{"formula": "Mn₃PtBe intermetallic", "sg": "I4mm, #107", "xc": "r2SCAN", "atomic volume [Å³/atom]": 13}
{"formula": "MnAl₂ intermetallic", "sg": "I4/mmm, #139", "case": "spin-paired calculation", "xc": "r2SCAN", "atomic volume [Å³/atom]": 13}
{"formula": "CuSi₂P₃", "sg": "Cc, #9", "xc": "r2SCAN", "atomic volume [Å³/atom]": 18}
{"formula": "AgCO3", "sg": "C2/m", "xc": "optB86b-vdW", "atomic volume [Å³/atom]": 13}